Computed values

a (111)-oriented Pt2NiGe surface (#69) (terminated by Ni over PtGe) was studied in r2SCAN, where its tensile surface stress averaged over directions equals 4.0 N/m. The (100) surface of Mn3Ge5 (P-4n2) (ending in Ge (out of 3 Ge) over Ge, Ge, 2 Ge (out of 3 Ge), 6 Mn and 3 Ge) was studied in r2SCAN, where its tensile surface stress averaged over directions equals 0.3 N/m. Within r2SCAN, a (10-10)-oriented NdMgPt surface (#189) (terminated by Nd over Pt) is found to have a tensile surface stress averaged over directions of 0.3 N/m. Within r2SCAN, the (001) surface of TbCuS2 (P21/c) (ending in half a plane of S over Cu) (remark: 4f levels left out) is found to have a tensile surface stress averaged over directions of -0.6 N/m. a (110)-oriented Rb3AuPb4 surface (#59) (terminated by half a layer of Rb over Rb and Pb) was studied in r2SCAN, where its tensile surface stress averaged over directions equals 0.1 N/m. a (0001)-oriented HfNbC2 surface (#166) (terminated by half a layer of Nb over C) was studied in r2SCAN, where its tensile surface stress averaged over directions equals -1.5 N/m. The (010) surface of Ni2GeSi (Pmn21) (ending in Ge over 2 Ni) was studied in r2SCAN, where its tensile surface stress averaged over directions equals 2.9 N/m. Within r2SCAN, a (20-1)-oriented Ba3Ga4Si2 surface (#12) (terminated by Ga over Ba) is found to have a tensile surface stress averaged over directions of 0.9 N/m.